1. coherent rutile TiO₂/SnO₂ multilayer with periodic (001) stacking, 5 and 1 cation planes in turn, stress-free, space group Cmcm: r2SCAN+rVV10 (remark: not checked against measurements; the rutile cell can't hold a distortion that may lower it) effective coordination number (ECoN) of Sn 6, largest tin shift from the ideal position 0.00 Å, largest oxygen shift from the ideal position 0.09 Å
2. TiO₂ (anatase, 8 f.u. cell, 1 Sn in place of Ti), epitaxial (001) film, -2% in-plane biaxial strain, P4̄2m symmetry: r2SCAN+rVV10 (remark: not checked against measurements; its symmetry isn't settled) effective coordination number (ECoN) of Sn 5.9, largest tin shift from the ideal position 0.00 Å, largest oxygen shift from the ideal position 0.14 Å
3. non-polar orthorhombic (Pbcn) Hf0.5Zr0.5O2 with Sn on 37.5% of the cation sites, stress-free, one quasi-random Sn12Hf10Zr10O64 cell: r2SCAN+rVV10 Sn effective coordination number 5.9, mean bond length of tin atoms 2.068 Å, Hf effective coordination number 5.8, mean bond length of hafnium atoms 2.078 Å, Zr effective coordination number 5.8, mean bond length of zirconium atoms 2.094 Å
4. rutile TiO₂ with 1 Ti replaced by Sn in a supercell of 8 formula units, coherent (110) epilayer on SnO₂ substrate, SG Cm: r2SCAN+rVV10 (remark: not checked against measurements) effective coordination number (ECoN) of Sn 6, largest tin shift from the ideal position 0.07 Å, largest oxygen shift from the ideal position 0.17 Å